At the SevenNet-0+D3(BJ) (machine-learned potential) level, a nanosheet of HfSe2 (hafnium(IV) selenide) (biaxially strained in plane by -0.8%) shows a min. optical phonon freq. at Γ (imag. as negative) of 103.3 cm⁻¹.
At the PBE level, ordered AlP0.5As0.5 (R3m, #160) shows a min. optical phonon freq. at Γ (imag. as negative) of 89.17 cm⁻¹.
At the PBEsol level, CuPt-ordered GaP0.5As0.5 shows a min. optical phonon freq. at Γ (imag. as negative) of 67.25 cm⁻¹.
According to PET-OMat-S (machine-learned potential), Au4NiAgSn6 (P3m1) has a min. optical phonon freq. at Γ (imag. as negative) of 28.89 cm⁻¹.
According to SevenNet-0 (machine-learned potential), the platinum nickel silicide PtNiSi (F-43m, #216) has a min. optical phonon freq. at Γ (imag. as negative) of 187.3 cm⁻¹.
According to PET-OMAD-S (machine-learned potential), SnMgSeTe (R3m, #160) has a min. optical phonon freq. at Γ (imag. as negative) of 74.78 cm⁻¹.
At the SevenNet-l3i5 (machine-learned potential) level, ordered Mg0.5Hg0.5Sn0.5Ge0.5O3 (R3, #146) shows a min. optical phonon freq. at Γ (imag. as negative) of 77.73 cm⁻¹.
At the GFN1-xTB (tight binding) level, Ga3P2As (P3m1, #156) (uniaxial [0001] strain of +1.5%) shows a min. optical phonon freq. at Γ (imag. as negative) of 54.74 cm⁻¹.
At the PBEsol level, SrCN2 (strontium carbodiimide) (R-3m, #166) (lattice parameters set to CaCN2 values) shows a min. optical phonon freq. at Γ (imag. as negative) of 280.2 cm⁻¹.
At the PET-OMAD-S (machine-learned potential) level, B2 ruthenium monoaluminide (Pm-3m, #221) (under uniaxial strain of +2% in the [111] direction, other dimensions fixed) shows a min. optical phonon freq. at Γ (imag. as negative) of 287.2 cm⁻¹.
At the PBE level, the zirconium silicide ZrSi3 (I4/mmm, #139) (lattice parameters set to ZrGa3 values) shows a min. optical phonon freq. at Γ (imag. as negative) of 28.54 cm⁻¹.
At the PBE level, RbSnBr3 (rubidium tin tribromide) (Pm-3m, #221) (biaxially strained by -0.5% in the (111) plane) shows a min. optical phonon freq. at Γ (imag. as negative) of -29.38 cm⁻¹.
According to PET-MAD-S 1.6 (machine-learned potential), the yttrium indium nitride YInN2 (R-3m, #166) has a min. optical phonon freq. at Γ (imag. as negative) of 118.1 cm⁻¹.
According to PBEsol, the indium aluminum arsenide In2AlAs3 (I-4m2, #119) (lattice parameters set to In2AlP3 values) has a min. optical phonon freq. at Γ (imag. as negative) of 33.31 cm⁻¹.
At the PBE+D3(BJ) level, wurtzite magnesium monoxide (uniaxial [0001] strain of +2.4%) shows a min. optical phonon freq. at Γ (imag. as negative) of 178.1 cm⁻¹.
At the MACE-MPA-0 (machine-learned potential) level, InBiC3N6 (R3c) shows a min. optical phonon freq. at Γ (imag. as negative) of 50.66 cm⁻¹.
At the PBE level, InP (indium monophosphide) (P6_3mc, #186) (lattice parameters set to InAs values) shows a min. optical phonon freq. at Γ (imag. as negative) of 55.28 cm⁻¹.
At the PBE level, α-diplatinum silicide ((110)-plane biaxial strain: +2.4%, cell clamped out of plane) shows a min. optical phonon freq. at Γ (imag. as negative) of 109.0 cm⁻¹.
According to SevenNet-l3i5 (machine-learned potential), YBa2NbO6 (P4/mmm) has a min. optical phonon freq. at Γ (imag. as negative) of -303.8 cm⁻¹.
At the MACE-MPA-0 (machine-learned potential) level, Ta2VN3 (P-6) shows a min. optical phonon freq. at Γ (imag. as negative) of 67.83 cm⁻¹.
At the PET-OMat-S (machine-learned potential) level, RuTa3O8 (Cmmm) shows a min. optical phonon freq. at Γ (imag. as negative) of -60.49 cm⁻¹.
At the PET-OMat-S (machine-learned potential) level, the copper cadmium zinc oxide CuCdZn2O4 (P3m1, #156) shows a min. optical phonon freq. at Γ (imag. as negative) of 46.42 cm⁻¹.
At the RPBE level, GeS (R3m) (-4.5% biaxial strain in the (0001) plane, other dimensions held) (remark: doubtful: it relaxed to a cell whose proportions differ from the given one's by over 8%) shows a min. optical phonon freq. at Γ (imag. as negative) of 171.3 cm⁻¹.
According to PET-OMAD-S (machine-learned potential), VWCO (R3m, #160) has a min. optical phonon freq. at Γ (imag. as negative) of 182.6 cm⁻¹.